Simulation summary

GAM predicts that monoclinic La₆PAs₅ (space group No. 12) (remark: doubtful: the gap is so narrow that the bands may be crossed or inverted) has a calculated smallest direct gap of 0.283 eV. BEEF-vdW gives Fe15GaAl4 (space group P4/mmm) (remark: doubtful: it includes the strain energy of another functional's geometry) an energy of formation of -0.19 eV per atom. r2SCAN meta-GGA gives Ta-site Mo (site 2 of 7) in orthorhombic Ta₁₅Nb (space group No. 65) (substituted fraction x = 1/45) a density of states within about 0.4 eV of the Fermi level of 1.271 states/eV per atom. HSE06+D3 gives a two-dimensional crystal of rhombohedral Sn₃PtS₈ (space group No. 166) (1 monolayer) an electron affinity of 4.64 eV. r2SCAN+D3(BJ) gives Te-site As (site 2 of 3) in monoclinic HfZrSeTe₃ (space group No. 8) (substituted fraction x = 1/18) a substitution energy of 0.82 eV. BEEF-vdW predicts that Hf2TaS4Se2 (space group P-1) has a density of states within about 0.4 eV of the Fermi level of 0.308 states/eV per atom. HSE12 gives a (010)-oriented surface of orthorhombic Sr₃InAlSi₂ (space group No. 44) (9.5 Å thin film) a work function of 3.15 eV. MACE-MPA-0 (machine-learned potential) gives a (100)-oriented surface of tetragonal Cs₂SnCl₃Br (space group No. 107) (11.0 Å thin film) a surface energy of 0.12 J/m². GGA-PBEsol predicts that Cd substituting for Zn in K2NaZnF6 (space group I4/m) (1 in 4) has a density of states within about 0.4 eV of the Fermi level of 0.595 states/eV per atom. PET-OMAD-S (machine-learned potential) predicts that hexagonal In₂TaNbN₄ (space group No. 187) has an elastic constant C44 of 131.7 GPa and a Poisson's ratio (Hill average) of 0.262. GGA-PBEsol gives Au-site Ga in cubic Ni₃AuC (space group No. 221) (substituted fraction x = 1/8) a lattice constant a of 3.781 Å, a mean distance from the doped site to its 12 nearest neighbours of 2.556 Å and a change in volume per atom of -0.613 %. BLYP predicts that tetragonal Sc₄CS₃ (space group No. 139) (remark: doubtful: it includes the strain energy of another functional's geometry) has an energy of formation of -1.61 eV per atom. optB88-vdW predicts that Bi-site Lu (3-fold site) in pilsenite (Bi₄Te₃) (substituted fraction x = 1/16) (remark: doubtful: it includes the strain energy of another functional's geometry) has a substitution energy of -0.55 eV. HISS predicts that a (110)-oriented surface of tetragonal PdCrO₄ (space group No. 109) (8.9 Å thin film) has a largest spin moment on one atom of 1.834 μB. DFT-LDA predicts that a neutral missing Te atom in orthorhombic Y₄As₃Te (space group No. 47) (simulation box of 32 atoms) has a density of states within about 0.4 eV of the Fermi level of 0.286 states/eV per atom. r2SCAN+SOC predicts that Mg-site Au in tetragonal MgZr₄Cu (space group No. 123) (substituted fraction x = 1/4) has a substitution energy of -1.22 eV. mTASK gives BaAg3Sn (space group I4mm) a density of states within about 0.2 eV of the Fermi level of 0.345 states/eV per atom. HSE06 hybrid DFT gives CoIrPt4Al8 (space group C2/m) an energy of formation of -1.06 eV per atom. GGA-PBEsol gives a (110)-oriented surface of monoclinic Bi₂Ge₂O₇ (space group No. 12) (17.0 Å thin film) an ionization potential of 6.24 eV. r2SCAN meta-GGA predicts that orthorhombic Ti₃Ir₂NiGaSi₂ (space group No. 38) has a density of 9.361 g/cm³, a mean distance to the nearest neighbour of 2.515 Å, a lattice constant a of 2.934 Å, a lattice constant b of 12.29 Å, a lattice constant c of 7.012 Å and a mean distance from Ga to its 12 nearest neighbours of 2.745 Å. rVV10 gives a two-dimensional crystal of monoclinic TaMoS₃Se (space group No. 8) (1 monolayer) (remark: doubtful) a work function of 5.84 eV. r2SCAN meta-GGA predicts that a (010)-oriented surface of monoclinic ScGaN₂ (space group No. 12) (6.2 Å thin film) (remark: doubtful: the cells may differ in a second way, such as a distortion that only some of them made, so their differences needn't come from the stated change) has a calculated smallest direct gap of 1.091 eV. SOGGA gives a (110)-oriented surface of zircon-type NdCrO₄ (5.1 Å thin film) (remark: doubtful: it includes the strain energy of another functional's geometry) a surface energy of 0.60 J/m². r2SCAN+SOC predicts that a sheet of PtPdSe4 (space group C2/m) (1 layer) has a calculated band gap of 0.70 eV. WC predicts that a (100)-oriented surface of orthorhombic Sc₂Pt₅Zn (space group No. 55) (5.6 Å thin film) has a work function of 3.76 eV. r2SCAN meta-GGA predicts that S-site O in hexagonal Cd₃SSeTe (space group No. 186) (substituted fraction x = 1/6) has a lattice constant a of 4.349 Å, a lattice constant c of 21.26 Å, a mean distance from the doped site to its 4 nearest neighbours of 2.289 Å and a change in volume per atom of -2.255 %. CAM-B3LYP gives hexagonal Sr₃Ca₃SnSi₂ (space group No. 190) a calculated band gap of 3.30 eV. N12 gives Ge-site Si in tetragonal ZnGeAs₂ (space group No. 115) (substituted fraction x = 1/8) a density of states within about 0.4 eV of the Fermi level of 0.082 states/eV per atom. HSE12 gives a (112̄0)-oriented surface of rhombohedral MgCdTe₂ (space group No. 160) (11.4 Å thin film) an electron affinity of 3.32 eV. GGA-PBEsol gives Ba3IrC3N3 (space group P63/m) a calculated band gap of 0.55 eV. MGGAC predicts that Ca-site Sr in a sheet of CaHI (12.5% Sr doping) has an electron affinity of 2.37 eV. OFR2 gives triclinic Sc₂GeTe₄ (space group No. 2) (remark: doubtful: it includes the strain energy of another functional's geometry) an energy of formation of -0.93 eV per atom.